## Rb₂Ni₃PdF₁₂ [#166]
r2SCAN+U results
spontaneous magnetization: 0.086 T

## NbMnNiIr [#47]
r2SCAN results
spontaneous magnetization: 0.59 T
degree of spin polarisation at the Fermi energy: -77 %

## Hf₂Mn₅AlB₂ [#127]
r2SCAN results
spontaneous magnetization: 0.86 T
degree of spin polarisation at the Fermi energy: -66 %

## Sc₄FeAg₃ [#123]
r2SCAN results
spontaneous magnetization: 0.077 T
degree of spin polarisation at the Fermi energy: -21 %